Simulation summary

Compound & Space group & System & Theory & Remark & Result \\
\hline
CaSrZr2O6 & No. 123 & - & SevenNet-l3i5 (machine-learned potential) & without LO-TO splitting & highest zone-center phonon frequency 818 cm⁻¹ \\
Sr2LaNbO6 & P4/mmm & - & DFT (PBE) & - & volume 16.5 Å³ per atom \\
YFeS3 & No. 221 & - & DFT (PBEsol) & - & density 4.512 g/cm³; mean distance to the nearest neighbour 2.414 Å; lattice constant a 4.459 Å; mean distance from the Y site to its 12 nearest neighbours 3.153 Å \\
MgCd3Zn4O8 & No. 156 & ε_biax = +2% in the (0001) plane, all other strains zero & DFT (PBEsol) & - & hole mass (harmonic mean over directions) 0.261 m_e; energy relative to the unstrained cell 7.798 meV/atom; mean in-plane stress, positive in tension 4.768 GPa \\